Calculated properties

When the (11-20) surface of RuIrSi4 (R-3m) (7.7 Å film) is calculated with DFT (PBEsol), the density of states N(E) averaged over approximately EF ± 0.2 eV is 0.482 states/eV per atom.

When a FeB-type MnB(001) slab (Pnma, No. 62) (6.1 Å thick film) is calculated with r2SCAN meta-GGA, the density of states N(E) averaged over approximately EF ± 0.2 eV is 0.585 states/eV per atom, the spin polarization near EF is -12.45 % and the maximum local spin moment is 3.268 μ_B.

When Co1 I2 Pd5 (I4/mmm, No. 139) is calculated with rVV10, the density of states N(E) averaged over approximately EF ± 0.2 eV is 1.093 states/eV per atom, the spin polarization near EF is -38.67 % and the maximum local spin moment is 2.333 μ_B.

We ran DFT (PBE) on C1 Cr2 N1 Nb2 (P4mm, No. 99) and found that its density of states N(E) averaged over approximately EF ± 0.2 eV is 0.426 states/eV per atom.

We ran DFT (PBEsol) on the (010) surface of AuCdSn8 (C222) (5.9 Å film) (remark: doubtful) and found that its density of states N(E) averaged over approximately EF ± 0.2 eV is 0.683 states/eV per atom.

When the (11-20) surface of hcp Y (P63/mmc) (9.0 Å film) is calculated with DFT-LDA, the density of states N(E) averaged over approximately EF ± 0.2 eV is 1.861 states/eV per atom.

We ran DFT (PBE) on a Co2 Ge1 Zn1(110) slab (Fm-3m, No. 225) (4.0 Å thick film) and found that its density of states N(E) averaged over approximately EF ± 0.2 eV is 1.428 states/eV per atom.

We ran DFT (PBE) on a Cr1 Mo1 O4(100) slab (Cmmm, No. 65) (9.7 Å thick film) (remark: not the ground state) and found that its density of states N(E) averaged over approximately EF ± 0.2 eV is 0.476 states/eV per atom, its spin polarization near EF is 69.47 % and its maximum local spin moment is 2.743 μ_B.

When a Bi1 La2 O2(100) slab (I4/mmm, No. 139) (4.1 Å thick film) is calculated with DFT (PBE), the density of states N(E) averaged over approximately EF ± 0.2 eV is 0.434 states/eV per atom.

When a Pt1 Zn1 Zr4(100) slab (C2/m, No. 12) (5.4 Å thick film) is calculated with DFT-LDA, the density of states N(E) averaged over approximately EF ± 0.2 eV is 1.394 states/eV per atom.

We ran DFT (PBE) on SnGe4C (P3m1) and found that its density of states N(E) averaged over approximately EF ± 0.2 eV is 0.177 states/eV per atom.

We ran DFT (PBEsol) on Cu2 Ti1 Zr1 (P4/mmm, No. 123) and found that its density of states N(E) averaged over approximately EF ± 0.2 eV is 1.502 states/eV per atom, its Fermi-surface average of vF is 1.999 10⁵ m/s and its maximum local spin moment is 0.037 μ_B.

We ran DFT-LDA on Al2 Co1 Cu1 (P4/mmm, No. 123) and found that its density of states N(E) averaged over approximately EF ± 0.2 eV is 0.510 states/eV per atom, its Fermi-surface average of vF is 4.438 10⁵ m/s and its maximum local spin moment is 0.001 μ_B.

When a (0001) thin film of Ga3 Pt2 (thickness ≈ 10 Å, Ge substituted for the outermost Ga) is calculated with r2SCAN meta-GGA, the density of states N(E) averaged over approximately EF ± 0.2 eV is 0.468 states/eV per atom.

We ran DFT (PBE) on a Hf1 N1 Ti1(100) slab (Pmn21, No. 31) (7.8 Å thick film) and found that its density of states N(E) averaged over approximately EF ± 0.2 eV is 0.815 states/eV per atom.

When Fe2 Si2 Y1 (I4/mmm, No. 139) is calculated with DFT (PBE), the density of states N(E) averaged over approximately EF ± 0.2 eV is 0.916 states/eV per atom.

When a Ca1 Ge2 Zn2(100) slab (P4/nmm, No. 129) (6.3 Å thick film) is calculated with DFT-LDA, the density of states N(E) averaged over approximately EF ± 0.2 eV is 0.427 states/eV per atom.

We ran DFT (PBEsol) on Ta2NbC3 (P-3m1) and found that its density of states N(E) averaged over approximately EF ± 0.2 eV is 0.313 states/eV per atom.

When a Ti1 W2(100) slab (C2/m, No. 12) (7.8 Å thick film) is calculated with DFT-LDA, the density of states N(E) averaged over approximately EF ± 0.2 eV is 1.183 states/eV per atom.

We ran DFT (PBEsol) on a Ge2 Mo1 Si2 Ta1(100) slab (C2/m, No. 12) (8.1 Å thick film) and found that its density of states N(E) averaged over approximately EF ± 0.2 eV is 0.598 states/eV per atom.

We ran RPBE on a Mo1 Si4 W1(100) slab (C2/m, No. 12) (7.8 Å thick film) and found that its density of states N(E) averaged over approximately EF ± 0.2 eV is 0.531 states/eV per atom.

We ran DFT (PBE) on an Ag1 Al3 Cu1(11-20) slab (P3m1, No. 156) (8.5 Å thick film) (remark: doubtful) and found that its density of states N(E) averaged over approximately EF ± 0.2 eV is 0.282 states/eV per atom.

We ran PBEsol+SOC on the (11-20) surface of ScNb (P-6m2) (6.1 Å film) and found that its density of states N(E) averaged over approximately EF ± 0.2 eV is 1.541 states/eV per atom.

When the (100) surface of SrAuSi3 (I4mm) (4.4 Å film) is calculated with BLYP, the density of states N(E) averaged over approximately EF ± 0.2 eV is 0.504 states/eV per atom.

When TiGeSi (F222) is calculated with DFT (PBEsol), the density of states N(E) averaged over approximately EF ± 0.2 eV is 0.376 states/eV per atom.

When an Al2 Nb1 Ni1(100) slab (I-4m2, No. 119) (5.7 Å thick film) is calculated with DFT (PBEsol), the density of states N(E) averaged over approximately EF ± 0.2 eV is 0.732 states/eV per atom.

We ran r2SCAN meta-GGA on K1 Ni2 Se2 (I4/mmm, No. 139) and found that its density of states N(E) averaged over approximately EF ± 0.2 eV is 1.113 states/eV per atom.

We ran DFT (PBEsol) on B1 Ga1 Sb2 (R3m, No. 160) and found that its density of states N(E) averaged over approximately EF ± 0.2 eV is 0.065 states/eV per atom.

When TiWN (P3m1) is calculated with DFT (PBEsol), the density of states N(E) averaged over approximately EF ± 0.2 eV is 0.401 states/eV per atom, the Fermi-surface average of vF is 5.431 10⁵ m/s, the modulus of rigidity (Hill average) is 143.7 GPa, the Hill-averaged Young's modulus is 366.9 GPa, the C11 is 489.9 GPa and the C12 is 128.2 GPa.

When a Ni1 Si1(010) slab (Pmmn, No. 59) (14.6 Å thick film) is calculated with r2SCAN+rVV10, the density of states N(E) averaged over approximately EF ± 0.2 eV is 0.304 states/eV per atom.

We ran optB88-vdW on a N2 Ta1 W1(100) slab (Imm2, No. 44) (7.2 Å thick film) and found that its density of states N(E) averaged over approximately EF ± 0.2 eV is 0.455 states/eV per atom.

We ran PBEsol+SOC on a 4H-Au(0001) slab (P63/mmc, No. 194) (7.2 Å thick film) and found that its density of states N(E) averaged over approximately EF ± 0.2 eV is 0.341 states/eV per atom.